Computed values

compound & case & functional & remark & Si 2p binding energy shift relative to defect-free bulk in the initial-state approximation (single atom 3.8 Å from the defect centre) [eV] \\
\hline
4H-silicon carbide & pair made of a substitutional sulfur impurity at the carbon site and nitrogen at an interstitial site (S$_{\mathrm{C}}$–N$_{\mathrm{i}}$), 4H polytype, +1 charge state, C site with 4 Si neighbors at 1.88–1.90 Å & DFT-r2SCAN & such values missed their lab check; the frozen core may make Si's shifts 10 to 20% too large & 0.23 \\